compound; case; method; force pulling the N back (at 4.73 fs) [eV/Å]; force pulling the N back (at 10.02 fs) [eV/Å]; force pulling the N back (at 14.6 fs) [eV/Å]; force pulling the N back (at 19.8 fs) [eV/Å]; force pulling the N back (at 24.27 fs) [eV/Å]; force pulling the N back (at 30.63 fs) [eV/Å]
bare TiN(111), ending in Ti; recoil ejection of N from the surface, kick along the outward normal to the N atom, which has 6 N-Ti bonds to the surface and lies 1.14 Å below the highest atom, 0.93 nm² cell at 0 K, one trajectory after a recoil of 9.892 eV; r²SCAN molecular dynamics; 4.34; 0.43; -2.40; 1.65; 4.61; 4.08